DFT results

compound	space group	method	remark	energy of formation [eV/atom]
I1 Mg1 N1 Zn1	R3m	RPBE	doubtful: it includes the strain energy of another functional's geometry	-0.1
Ge3SSe2	Immm	PBE	-	-0.2
ordered Zr0.5Ti0.5Si	Pmm2	PET-OMAD-S (machine-learned potential)	doubtful	-0.6
N3 Nb1 Ti1 W1	Imm2	PBE	-	-0.9
CoNiCu4	R-3m	r²SCAN	doubtful: it includes the strain energy of another functional's geometry	0.5
bismuth scandium oxide	R3m	PBEsol	doubtful: it includes the strain energy of another functional's geometry	-2.4
zinc metagermanate	C2/m	PBEsol	-	-1.6
C7 Si4 Sn1	P-6	PBE+D3(BJ)	-	0.5
Mo1 N2 Zr1	P-3m1	r2SCAN+D3(BJ)	-	-1.0
Al3 Co1 Ni3 Pt1	Pm	PBEsol	-	-0.6
Ag2CuBr3	P-3m1	AM05	doubtful: it includes the strain energy of another functional's geometry	-0.2
SnSiS4	P3m1	r2SCAN+D3(BJ)	-	-0.6